Calculated properties

compound; symmetry; functional; hole mass (harmonic mean over directions) [m_e]
rhombohedral N8Si3Zr3; R3; DFT-PBE; 1.477